Cu (Fm-3m), solute Si on the (100) surface, unreconstructed, with the step along [011], on the vicinal (9 -1 1) surface with terraces 11.4 Å wide, one Si per 7.6 Å of step, with Si attached to the step as an adatom | PBEsol | vertical position with respect to the bulk-terminated step edge (positive upward): -0.27 Å | Δx from the unrelaxed step edge (+x towards the lower terrace): 2.42 Å | d_min(Si-Cu): 2.33 Å
Ru (ruthenium metal) (P63/mmc, #194), atomic O adsorbate on the (0001)-oriented surface, (01-19) vicinal slab, no reconstruction, alternating A/B steps, avg. terrace width 10.5 Å, coverage: 1 O per 8.1 Å of step, site: B step (close-packed, triangular microfacet), coordination: 1 Ru (edge) | PBEsol | vertical position with respect to the bulk-terminated step edge (positive upward): 1.50 Å | Δx from the unrelaxed step edge (+x towards the lower terrace): 0.85 Å | d_min(O-Ru): 1.70 Å